Computed values

| Formula | Symmetry | System | Functional | Remark | Result |
|---|---|---|---|---|---|
| Cd2TiSnO6 | R3 | - | MACE-MPA-0 (machine-learned potential) | - | Hill-averaged shear modulus GH 39.30 GPa; VRH Young's modulus 107.5 GPa; highest phonon frequency at q = 0 for the cell used in the calculation 621.2 cm-1; ν_VRH 0.367; isotropic aggregate VP 5.469 km/s; transverse acoustic velocity vT in polycrystalline form 2.504 km/s |
| CoNiSi4 | Pmmn | Sb substituting for Si (10-fold site), 1 in 16 | SevenNet-l3i5 (machine-learned potential) | - | ΔE_sub 1.6 eV |
| Hg4TeSO8 | P2 | - | MACE-MPA-0+D3(BJ) (machine-learned potential) | - | Hill-averaged shear modulus GH 11.33 GPa; VRH Young's modulus 30.86 GPa; highest phonon frequency at q = 0 for the cell used in the calculation 1124 cm-1; mixing energy relative to Hg2SO4 and Hg2TeO4 in the P2/c structure 9.200 meV/atom; ν_VRH 0.362 |
| ordered Sn0.5Ge0.5O2 | Cmmm | Al_Ge, substituted fraction x = 1/4 | PBE | doubtful | M_tot per cell 0.181 μ_B; maximum site-projected spin moment 0.023 μ_B |